First-principles data

A (11-20)-oriented surface of trigonal Pt4Cu3Al3 in P3m1, No. 156 (film thickness 6.2 Å) was studied in r2SCAN (remark: doubtful), where its density of states within about 0.2 eV of the Fermi level equals 0.378 states/eV per atom.
Within r2SCAN, a (10-10)-oriented surface of hexagonal Zr2NiP2 in P63/mmc, No. 194 (film thickness 9.7 Å) is found to have a density of states within about 0.2 eV of the Fermi level of 0.392 states/eV per atom.
A (100)-oriented surface of orthorhombic SrSnS2 in Pmn21, No. 31 (film thickness 4.1 Å) was studied in PBEsol, where its calculated band gap equals 1.92 eV.
trigonal CsVMo2O8 in P-3m1, No. 164 was studied in HSE06, where its net moment equals 0.17 μB/atom.
double perovskite Y2CoMnO6 was studied in PET-OMat-S (machine-learned potential), where its volume equals 11.3 Å³/atom.
Within PBEsol, tetragonal CoAlGe in P4/nmm, No. 129 is found to have a density of states within about 0.2 eV of the Fermi level of 0.459 states/eV per atom, a spin polarisation near the Fermi level of 25.94 %, a shear modulus (Hill average) of 71.16 GPa, a Young's modulus (Hill average) of 181.6 GPa, an elastic constant C11 of 220.5 GPa and an elastic constant C12 of 66.21 GPa.
A neutral missing As atom (v_As) (site 8 of 8) in monoclinic ordered In0.625Al0.375As in Pm, No. 6 (32-atom supercell, referenced to the pure elements) was studied in r2SCAN+D3(BJ) (remark: doubtful: it includes the strain energy of another functional's geometry), where its defect formation energy equals 3.33 eV.
Within LDA, a (110)-oriented surface of tetragonal IrCo4Al5 in P4/mmm, No. 123 (film thickness 8.1 Å) (remark: doubtful: it includes the strain energy of another functional's geometry) is found to have a surface energy of 2.59 J/m2.
Within PBEsol, a neutral C-on-N antisite in HgFeC4N4S4 in I-4 (28-atom cell, from the pure elements) is found to have a defect formation energy of 2.66 eV.
Sn substituting for In (site 4 of 8) in In4P3As in P3m1 (1 in 24) was studied in MS-PBEl (remark: doubtful), where its net spin moment of the cell equals 0.494 μB and its largest spin moment on one atom equals 0.081 μB.
Within vdW-DF2, the (311) surface of Ta in Im-3m (3.5 Å film) is found to have a density of states within about 0.2 eV of the Fermi level of 1.474 states/eV per atom.
Within r2SCAN, tetragonal BaCaMnCoO5 in I4/mmm, No. 139 is found to have a volume of 12.4 Å³/atom.
A Mg atom occupying an Al lattice site (Mg_Al) (next to 4 As) in rhombohedral Ga5Al2As6Sb in R3m, No. 160 (substitution level 1/6) was studied in r2SCAN+rVV10+SOC (remark: doubtful: it includes the strain energy of another functional's geometry), where its substitution energy equals 0.57 eV.
Within r2SCAN+D3(BJ), a neutral missing P atom (v_P) (next to 3 B) in orthorhombic Ga2B3P5 in Imm2, No. 44 (30-atom supercell, referenced to the pure elements) is found to have a defect formation energy of 3.33 eV.
Mg substituting for Bi in Ti6ZnBi in Pm-3 (1 in 4) was studied in PET-OMAD-S (machine-learned potential), where its substitution energy equals 1.55 eV.
A (110)-oriented surface of chalcopyrite zinc tin nitride (film thickness 10.0 Å) was studied in MVS, where its electron affinity equals 4.66 eV.
Within r2SCAN, neutral antisite Co on the Zn sublattice (Co_Zn) (12-fold site) in monoclinic HfCo4Zn8 in C2/m, No. 12 (26 atoms per supercell) is found to have a mean outward shift of the defect site's first shell of neighbours of -0.059 Å and a largest shift of a host atom of 0.242 Å.
Within PBEsol, a Ni atom occupying an Ag lattice site (Ni_Ag) (site 3 of 4) in trigonal Ag2Cu3In in P3m1, No. 156 (substitution level 1/16) is found to have a density of states within about 0.4 eV of the Fermi level of 0.329 states/eV per atom.
A neutral interstitial N atom (N_i) in tetragonal NbWGeSi3 in P4mm, No. 99 (24-atom supercell, referenced to the pure elements) was studied in SevenNet-0 (machine-learned potential), where its defect formation energy equals 1.34 eV.
Within HSE06, a neutral missing Mg atom (v_Mg) in cubic MgZr3O in Pm-3m, No. 221 (35 atoms per supercell) is found to have a calculated gap between filled and empty levels of 0.000 eV.
Sr3ScRhO6 in R-3c was studied in GW (G0W0 from r2SCAN), where its calculated widest gap near the Fermi level equals 4.263 eV and its calculated gap between filled and empty levels equals 4.263 eV.
Within PBEsol, tetragonal Hf2Ta3Nb2C7 in I4mm, No. 107 is found to have an energy of formation of -0.77 eV/atom.
Ta substituting for Mn in τ-MnAl in P4/mmm (1 in 16) was studied in PBEsol+DMFT, where its largest lasting moment of a d shell in the paramagnet equals 2.824 μB and its largest instantaneous moment of a d shell equals 3.139 μB.
Within PBEsol, orthorhombic ordered K0.6Na0.4I in Immm, No. 71 is found to have an energy of formation of -1.53 eV/atom.